First-principles data

rhombohedral Hf1 O1 Zr3 (No. 148), (12-32) face; r²SCAN; surface energy: 1.98 J/m2
perovskite calcium stannate, (110) face; r²SCAN; surface energy: 1.44 J/m2
Ni5Si2 (Cccm), (021) surface, no spin; r²SCAN; surface energy: 2.12 J/m2
Pb3ZnNb2O9 (Cm), (11-1) surface; r²SCAN; surface energy: 0.74 J/m2
rhombohedral Ce1 O1 Si1 (No. 166), (10-14) face; r²SCAN; surface energy: 0.75 J/m2
A15 Nb$_{3}$Os, (310) face; PBEsol; surface energy: 3.01 J/m2
orthorhombic Au3 K1 Sn3 (No. 59), (111) face; r²SCAN; surface energy: 0.51 J/m2
rhombohedral In1 Sn6 Te8 (No. 148), (10-14) face; r2SCAN+rVV10; surface energy: 0.28 J/m2
hexagonal Gd1 Ni1 Zn1 (No. 189), (20-21) face; r²SCAN; surface energy: 1.28 J/m2
trigonal C4 O2 Zr9 (No. 165), (10-14) face; r²SCAN; surface energy: 1.81 J/m2
monoclinic titanium tritelluride (No. 11), (100) face; r2SCAN+rVV10; surface energy: 0.26 J/m2
rhombohedral Bi1 Na1 Se2 (No. 166), (10-17) face; r²SCAN; surface energy: 0.34 J/m2
orthorhombic Be1 Mg1 Se2 (No. 33), (010) face; r²SCAN; surface energy: 0.44 J/m2
tetragonal Ba1 Ga2 I6 (No. 84), (100) face; r2SCAN+rVV10; surface energy: 0.19 J/m2
monoclinic Al3 Cu4 O32 S8 Sb1 (No. 12), (20-1) face; r²SCAN; surface energy: 0.19 J/m2
La16RhSi11 (P-4), (001) surface; r²SCAN (remark: perhaps lowered by a distortion); surface energy: 0.97 J/m2
monoclinic As6 Pt4 Sr1 (No. 15), (110) face; r²SCAN (remark: may be polar); surface energy: 1.16 J/m2
monoclinic Cu2 Ga1 S3 (No. 9), (33-1) face; r²SCAN; surface energy: 0.59 J/m2
monoclinic Fe3 Ni6 Zn1 (No. 11), (101) face; r²SCAN; surface energy: 2.35 J/m2
ScBO3 (C2/c), (33-1) surface; r²SCAN; surface energy: 0.94 J/m2
monoclinic Er3 Ga4 Zn7 (No. 12), (20-1) face; r²SCAN; surface energy: 1.27 J/m2
orthorhombic Co8 Pt1 (No. 63), (010) face; r2SCAN+rVV10; surface energy: 2.50 J/m2
hexagonal In1 Pd1 Pr1 (No. 189), (11-21) face, another cut; r²SCAN; surface energy: 1.08 J/m2
orthorhombic Cu2 S2 Se2 Sn1 Zn1 (No. 42), (101) face; r2SCAN+rVV10 (remark: may be polar); surface energy: 0.60 J/m2